First-principles data

HSE06 at r2SCAN's lattice predicts that a defect pair of interstitial fluorine and a phosphorus dopant on a silicon site (F(i)–P(Si)) in alpha-quartz SiO2 (charge +1, C1 symmetry, local vibrational mode: the only one, mainly a stretch of O-P) (remark: its lab check passed, but had no case like this; may lie within the host's longitudinal optical band) has a harmonic wavenumber of 1275 cm-1.
rev-vdW-DF2 predicts that the band of the Ge-Si stretch of SiH2 bonded to C and Ge (one mode per cell) at the reacting site after the step SiH3CH3(g) → SiH2CH3* + H* (at two bonded surface atoms (bare Ge and bare Ge)) on otherwise H-terminated Ge(110) (1.4 nm² cell) (remark: the product may have lower forms) has a harmonic wavenumber of 324 cm-1.
r2SCAN+rVV10 predicts that the band of the wag of AsH2 bonded to Si (one mode per cell) at the reacting site after the step AsH3(g) → AsH2* + H* (at the two atoms of one dimer (bare Si and bare Si)) on clean Si0.5Ge0.5(001)-2×1 (2.5 nm² cell) (remark: the product may have lower forms) has a harmonic wavenumber of 591 cm-1 and a harmonic wavenumber with D in place of H of 443 cm-1.
rev-vdW-DF2 predicts that the band of the rock of SiH3 bonded to Si (2 modes per cell) at the reacting site after the step Si2H6(g) → Si2H5* + H* (at two bonded surface atoms (bare Ge and bare Ge)) on otherwise H-covered Si(110) (1.3 nm² cell) (remark: the product may have lower forms) has a harmonic wavenumber (intensity-weighted mean) of 489 cm-1.
rev-vdW-DF2 gives the band of the antisymmetric C-H stretch of CH3 bonded to N (the lower in wavenumber of 2 such; 2 modes per cell) at the reacting site after the step O-H* + SiMe2(NMe2)2 → O-SiMe2(NMe2)* + HNMe2 on hydroxylated α-Al2O3(0001) (15.3 bridging OH/nm²) (1.4 nm² cell) (remark: such values missed their lab check in r2SCAN+rVV10; the product may have lower forms) a harmonic wavenumber (intensity-weighted mean) of 2906 cm-1.
RPBE at r2SCAN's lattice predicts that a defect pair of an oxygen dopant on a nitrogen site and a carbon dopant on a silicon site (O(N)–C(Si)) in β-Si3N4 (charge -1, C1 symmetry, local vibrational mode: the 2nd highest of 2, mainly a stretch of Si-C, in a phonon gap) (remark: its lab check passed, but had no case like this; may lie within the host's longitudinal optical band) has a harmonic wavenumber of 754 cm-1.
r2SCAN+rVV10 predicts that the band of the scissor of NH2 bonded to two Hf (4 modes per cell) on aminated monoclinic HfO2(001), with 3.8 bridging NH2 and 3.8 bridging OH per nm² (1.1 nm² cell) (remark: such values missed their lab check in r2SCAN+rVV10) has a harmonic wavenumber (intensity-weighted mean) of 1561 cm-1 and a harmonic wavenumber with D in place of H of 1150 cm-1.
PBEsol gives the band of the Hf-Cl stretch of Cl bonded to Hf (one mode per cell) at the reacting site after the step HfCl4 → HfCl3* + Cl* on uncovered (0001) face of ruthenium (1.0 nm² cell) (remark: such values missed their lab check in r2SCAN+rVV10; the product may have lower forms) a harmonic wavenumber of 368 cm-1.
PBEsol gives a defect pair of interstitial hydrogen and interstitial hydrogen (H(i)–H(i)) in 2H-WSe2 (2H polytype, at the measured lattice, charge 0, Ci but nearly C2h symmetry, local vibrational mode: the 3rd highest of 5, mainly a rattling of the whole H2 molecule) a harmonic wavenumber of 616 cm-1.
HSE06 at r2SCAN's lattice predicts that a defect pair of a lithium dopant on a gallium site and a calcium dopant on a gallium site (Li(Ga)–Ca(Ga)) in GaN (charge -2, Cs symmetry, local vibrational mode: the 3rd highest of 5 found about its light atoms, in a phonon gap) (remark: its lab check passed, but had no case like this; the defect has a further local mode, which wasn't calculated; further local modes may be missing) has a harmonic wavenumber of 418 cm-1.
PBEsol predicts that the band of the rock of GeH3 bonded to Si (mixed with the motion of the slab's own bonds; 2 modes per cell) at the reacting site after the step GeH4(g) → GeH3* + H* (at the two atoms of one dimer (bare Si and bare Si)) on clean Si0.25Ge0.75(001)-2×1 (2.5 nm² cell) (remark: the product may have lower forms) has a harmonic wavenumber (intensity-weighted mean) of 445 cm-1.
r2SCAN gives a defect pair of interstitial hydrogen and interstitial hydrogen (H(i)–H(i)) in hafnon (HfSiO4) (charge -2, C2 symmetry, local vibrational mode: the 4th highest of 4, shared by the defect's H and H) a harmonic wavenumber of 1385 cm-1.